Calculated properties

formula; system; functional; remark; result
dissociation of adsorbed SiH3N(CH3)2 into adsorbed SiH2N(CH3)2 and H on the Br-covered, Si-terminated NbSi2(10-12) surface (6.5 Br nm⁻²); surface cell area 1.53 nm²; harmonic transition-state theory on optB88-vdW//rev-vdW-DF2; "the same calculation in rev-vdW-DF2 missed its lab check on clean surfaces' barriers; the surface itself rearranges; the layer rearranges into a higher form than its reference, and a lower one may exist; getting through the layer probably has a higher barrier; may be too fast, as any rise to the separated fragments isn't counted"; "log10 of the forward rate constant in s⁻¹ (200 °C) 2.1; log10 of the forward rate constant in s⁻¹ (300 °C) 3.3; log10 of the forward rate constant in s⁻¹ (400 °C) 4.1; log10 of the reaction probability per collision from the gas (300 °C, if the layer doesn't block it) -8.3"
the reaction Cu(CF2C(O)CHC(CF3)O)* → Cu* + CF2C(O)CHC(CF3)O* on Al/Cu-terminated η2-CuAl(001) (axes b < c < a); -; harmonic transition-state theory on optB88-vdW//rev-vdW-DF2; "the same calculation in rev-vdW-DF2 missed its lab check on barriers; DFT didn't follow the whole path"; "log10 of the forward rate constant in s⁻¹ (200 °C) 7.6; log10 of the forward rate constant in s⁻¹ (300 °C) 8.5; log10 of the forward rate constant in s⁻¹ (400 °C) 9.2; log10 of the backward rate constant in s⁻¹ (300 °C, per site at unit coverages) 6.0"
the reaction MoO2(acac)2* → MoO(acac)2* + O* on Mo(110) precovered with 9.1 O per nm²; 1.75 nm² cell, acac: acetylacetonate; harmonic transition-state theory on RPBE//rev-vdW-DF2; "the saddle is mainly another motion than the bond's breaking; may be too fast, as any rise to the separated fragments isn't counted"; "log10 of the forward rate constant in s⁻¹ (200 °C) 6.4; log10 of the forward rate constant in s⁻¹ (300 °C) 7.5; log10 of the forward rate constant in s⁻¹ (400 °C) 8.4; log10 of the reaction probability per collision from the gas (300 °C, if the layer doesn't block it) -3.8"
splitting of chemisorbed CHC into adsorbed C2 and a hydrogen adatom on Al-terminated NiAl(100); -; harmonic transition-state theory on rev-vdW-DF2; this method missed its lab check on barriers; "log10 of the forward rate constant in s⁻¹ (200 °C) 1.5; log10 of the forward rate constant in s⁻¹ (300 °C) 3.5; log10 of the forward rate constant in s⁻¹ (400 °C) 5.0; log10 of the backward rate constant in s⁻¹ (300 °C, per site at unit coverages) 4.5"
reaction Ir(EtCp)(cod)* + O* → Ir(cyclo[CCH2CH2CHCHCH2CH2CH])(EtCp)* + OH* on Ir(111) precovered with 5.0 O per nm²; 1.61 nm² cell, cod: 1,5-cyclooctadiene; harmonic transition-state theory on rev-vdW-DF2; "this method missed its lab check on clean surfaces' barriers; a lower path, on which other bonds change too, may exist; only an estimate, as no saddle converged; may be too fast, as any rise to the separated fragments isn't counted"; "log10 of the forward rate constant in s⁻¹ (200 °C, per site at unit coverages) 4.0; log10 of the forward rate constant in s⁻¹ (300 °C, per site at unit coverages) 5.5; log10 of the forward rate constant in s⁻¹ (400 °C, per site at unit coverages) 6.5"
dissociation of adsorbed Cu(hfac)(cod) into adsorbed Cu(cyclo[CH2CH2CHCHCH2CHCHCH])(hfac) and adsorbed H on Al-terminated θ-CuAl2(001) carrying 3.8 preadsorbed CH3 per nm²; 1.83 nm² cell, cod: 1,5-cyclooctadiene, hfac: hexafluoroacetylacetonate; harmonic transition-state theory on r²SCAN+rVV10//rev-vdW-DF2; "the same calculation in rev-vdW-DF2 missed its lab check on clean surfaces' barriers; the surface itself rearranges; a bond is so stretched that an adsorbate may be little more than its pieces; an adsorbed state may be short-lived; it may split as it lands; the search may have missed a lower arrangement of the layer; may be too fast, as any rise to the separated fragments isn't counted"; "log10 of the forward rate constant in s⁻¹ (200 °C) -6.8; log10 of the forward rate constant in s⁻¹ (300 °C) -3.3; log10 of the forward rate constant in s⁻¹ (400 °C) -0.8"
reaction Ru(Me-amd)2(CO)2* → Ru(CH3NC(CH3)NCH2)(Me-amd)(CO)2* + H* on Ru(10-15) precovered with 11.8 H per nm²; 1.69 nm² cell, Me-amd: N,N'-dimethylacetamidinate; harmonic transition-state theory on RPBE//rev-vdW-DF2; "an adsorbed state may be short-lived; may be too fast, as any rise to the separated fragments isn't counted"; "log10 of the forward rate constant in s⁻¹ (200 °C) 4.8; log10 of the forward rate constant in s⁻¹ (300 °C) 6.4; log10 of the forward rate constant in s⁻¹ (400 °C) 7.5"
cleavage of Si2Cl6* to 2 SiCl3* on Si-terminated tetragonal MoSi2(112) at 4.8 nm⁻² I precoverage; surface cell area 1.24 nm²; harmonic transition-state theory on RPBE//rev-vdW-DF2; "the barrier may be too high, as the path starts above the reactants' lowest state; the surface itself rearranges; the layer rearranges into a higher form than its reference, and a lower one may exist; may be too fast, as any rise to the separated fragments isn't counted; the reactant is unbound in this method, so this means little"; "log10 of the forward rate constant in s⁻¹ (200 °C) -44.4; log10 of the forward rate constant in s⁻¹ (300 °C) -34.6; log10 of the forward rate constant in s⁻¹ (400 °C) -27.7"
HI* dissociation into H* and I* on PF3-covered Rh(111) (PF3 coverage 3.0 nm⁻²); surface cell area 1.01 nm²; harmonic transition-state theory on optB88-vdW//rev-vdW-DF2; "the same calculation in rev-vdW-DF2 missed its lab check on clean surfaces' barriers; the saddle is mainly another motion than the bond's breaking"; "log10 of the forward rate constant in s⁻¹ (200 °C) 13.0; log10 of the forward rate constant in s⁻¹ (300 °C) 13.1; log10 of the forward rate constant in s⁻¹ (400 °C) 13.1; log10 of the backward rate constant in s⁻¹ (300 °C, per site at unit coverages) -1.9"
surface scission of the Al–N(CH3)3 bond, Al(N(CH3)3)* → Al* + N(CH3)3*, on RuAl(110) with mixed Al/Ru termination; -; harmonic transition-state theory on rev-vdW-DF2; this method missed its lab check on barriers; "log10 of the forward rate constant in s⁻¹ (200 °C) 5.6; log10 of the forward rate constant in s⁻¹ (300 °C) 6.9; log10 of the forward rate constant in s⁻¹ (400 °C) 7.8; log10 of the backward rate constant in s⁻¹ (300 °C, per site at unit coverages) 8.7"
Ti(CH3)Cl2* → TiCl2* + CH3* on Si/Ti-terminated Ti5Si3(0001); -; harmonic transition-state theory on optB88-vdW//rev-vdW-DF2; "the same calculation in rev-vdW-DF2 missed its lab check on barriers; the program warned about an electronic state"; "log10 of the forward rate constant in s⁻¹ (200 °C) 5.6; log10 of the forward rate constant in s⁻¹ (300 °C) 6.8; log10 of the forward rate constant in s⁻¹ (400 °C) 7.6; log10 of the backward rate constant in s⁻¹ (300 °C, per site at unit coverages) 2.6"
reaction Ta(NH2)Cp2* → TaCp2(NH)* + H* on N-terminated ε-TaN(10-11); -; harmonic transition-state theory on optB88-vdW//rev-vdW-DF2; the same calculation in rev-vdW-DF2 missed its lab check on barriers; "log10 of the forward rate constant in s⁻¹ (200 °C) 2.6; log10 of the forward rate constant in s⁻¹ (300 °C) 4.6; log10 of the forward rate constant in s⁻¹ (400 °C) 6.0; log10 of the backward rate constant in s⁻¹ (300 °C, per site at unit coverages) -6.5"